Computed values

[PBEsol] intermetallic Au2In4Sn (space group I4mm): density of states within about 0.2 eV of the Fermi level = 0.424 states/eV per atom
[r²SCAN+D3(BJ)] CdGeTeO6 (space group P-31m), -0.5% biaxial strain parallel to (0001): strain normal to the (0001) plane = 0.423 %
[PBEsol] ZnSnCl6 (space group P3): volume = 24 Å³ per atom
[PET-OMAD-S (machine-learned potential)] intermetallic Ir3AgCu4 (space group Cm), +0.5% biaxial strain parallel to (001): volume = 13 Å³ per atom
[HSE06+D3(BJ)] 1T-NbS2: density of states within about 0.2 eV of the Fermi level = 0.465 states/eV per atom, mean Fermi velocity = 5.981 10⁵ m/s
[PBEsol] intermetallic MoCu5 (space group P-62m): bulk modulus = 187 GPa
[HSE06+BSE] beta-KrF2 (space group P42/mnm), at 2 GPa: binding energy of the lowest direct exciton = 4.344 eV, energy of the lowest bright exciton = 4.491 eV
[r2SCAN] Pb2Cd4Se3Te3 (space group Cm): calculated smallest direct gap = 1.397 eV
[r2SCAN] ordered Mg0.5Zn0.5La2Ag (space group R-3m): density of states within about 0.2 eV of the Fermi level = 1.033 states/eV per atom
[HSE06] Hg3PbSSe3 (space group P3m1): calculated band gap = 0.8 eV
[r2SCAN] intermetallic Nb3Ru5Ni4 (space group Pmmm): density = 10.49 g/cm³, mean distance to the nearest neighbour = 2.641 Å, lattice constant a = 3.800 Å, lattice constant b = 3.831 Å, lattice constant c = 11.08 Å, mean distance from the Ni site to its 12 nearest neighbours = 2.665 Å
[PET-OMat-S (machine-learned potential)] Ti2NbSn (space group P42/mmc): volume = 18 Å³ per atom
[HSE06] Cd2Pb3S3Te2 (space group R3m), [1-100] axis strained uniaxially by -1.5%: calculated band gap = 1.0 eV
[r²SCAN+rVV10] GeInSbTe4 (space group Cm), on the lattice of GeBiSbTe4: mean distance to the nearest neighbour = 2.939 Å, mean distance from the In site to its 6 nearest neighbours = 3.053 Å
[r2SCAN] Ca4Sn3O10 (space group I4/mmm): formation energy = -2.5 eV per atom
[PBEsol] ordered Sc0.25Ga0.25Al0.5N (space group C2/m): electron effective mass = 0.48 electron masses
[r²SCAN+rVV10] Pt2TaSe3Te3 (space group P3m1): lattice constant a = 3.797 Å, lattice constant c = 17.66 Å, density = 8.967 g/cm³, mean distance to the nearest neighbour = 2.620 Å
[r2SCAN] AuCuO (space group Cmcm) (remark: doubtful: the gap is so narrow that the bands may be inverted): electron effective mass = 0.67 electron masses
[HISS] intermetallic Ru4Rh2NiAl7 (space group C2/m), at 9 gigapascals: calculated band gap = 0.0 eV
[r²SCAN+D3(BJ)] HfCl2 (hafnium chloride) (space group Fmm2), keeping the TiCl2 lattice: calculated smallest direct gap = 1.801 eV
[PBEsol] intermetallic AgIn5 (space group Cmmm), +0.8% biaxial strain parallel to (100): volume = 24 Å³ per atom
[M05] Cd5ZnSTe5 (space group Pmm2): calculated band gap = 2.4 eV
[LDA] ordered CuAsSe0.5S0.5 (space group Pc): density of states within about 0.4 eV of the Fermi level = 0.428 states/eV per atom
[HSE06] Fe3Co3Pt2 (space group Fmmm), -0.75% biaxial strain in the (010) plane: calculated band gap = 0.0 eV
[PET-OMat-S (machine-learned potential)] Mn2Al3Ga3 (space group Cmm2): formation energy = -0.1 eV per atom
[PBEsol] Pb3Ag2Zn2P4 (lead silver zinc phosphide) (space group P-3m1): density of states within about 0.4 eV of the Fermi level = 0.179 states/eV per atom
[PET-OMat-S (machine-learned potential)] intermetallic V5Ag7 (space group C2/m): shear modulus (Hill average) = 30.15 GPa, Young's modulus (Hill average) = 81.96 GPa, Poisson's ratio (Hill average) = 0.359, longitudinal speed of sound in a polycrystal = 4.003 km/s, transverse speed of sound in a polycrystal = 1.876 km/s, elastic Debye temperature = 247.9 K
[mBEEF] Mn2CrSe6 (manganese chromium selenide) (space group C2/m): magnetic moment = 0.9 μB per atom
[HSE06+D3(BJ)] Ge2S2SeTe (space group Pm): density of states within about 0.2 eV of the Fermi level = 0.209 states/eV per atom
[GW (G0W0 from HSE06)] C4H6N2Te2Si (space group Pmmn), at 1 gigapascals: calculated band gap = 5.0 eV
[r2SCAN] NbCr3C4 (niobium chromium carbide) (space group Pm-3m), -2% biaxial strain parallel to (001): magnetic moment = 0.8 μB per atom
[SevenNet-l3i5 (machine-learned potential)] intermetallic TaIrNi2 (space group P4/mmm): elastic constant C44 = 78.66 GPa, Poisson's ratio (Hill average) = 0.380, longitudinal speed of sound in a polycrystal = 4.769 km/s, transverse speed of sound in a polycrystal = 2.100 km/s, elastic Debye temperature = 296.6 K